1. Ba₂SrCl₆ in P-62m: HSE06 lattice constant a 8.044 Å, cell parameter along the c axis 4.508 Å
2. Na₃TaTe₄ in R3m: HSE06 mean atomic volume 33 Å3/atom
3. In₂GaAlSb₄ in Pm, neutral indium-site vacancy (VIn) (site 3 of 4), pure-element reservoirs, 32-atom supercell: SOGGA11 (remark: doubtful: it includes the strain energy of another functional's geometry) energy of formation 2.0 eV
4. HfCo2Ga in Fm-3m, neutral Co-on-Hf antisite, 32-atom cell: r2SCAN+rVV10 D(E) averaged from about 0.4 eV below to about 0.4 eV above E_F 0.417 states/eV per atom, spin polarization near E_F 37.70 %, total magnetic moment per cell 13.05 μB, highest spin moment of any atom 2.200 μB
5. LaHf₂Pd₉ in P4/mmm, vanadium incorporated on the hafnium sublattice, 1/4 substitution: r2SCAN (remark: doubtful) D(E) averaged from about 0.4 eV below to about 0.4 eV above E_F 0.271 states/eV per atom, spin polarization near E_F 35.57 %, total magnetic moment per cell 1.785 μB, highest spin moment of any atom 2.042 μB
6. In6PAs2Sb3 in Cm, neutral As interstitial, 24-atom cell: HISS (remark: doubtful: the moment doesn't fit the electron count, so bands are partly filled on this k-mesh) theoretical E_LUMO − E_HOMO 0.000 eV, total magnetic moment per cell 0.500 μB, highest spin moment of any atom 0.247 μB
7. Zr₂ZnIn, slab cut parallel to the (100) plane, ~11 Å slab cut parallel to the {110} planes of the tetragonal parent structure: r2SCAN D(E) averaged from about 0.2 eV below to about 0.2 eV above E_F 0.912 states/eV per atom
8. Nb₃V₂N₅ in P-6m2, oxygen incorporated on the nitrogen sublattice (O_{N}) (next to 3 Nb and 3 V), 1/20 substitution: PBEsol substitutional energy -1.3 eV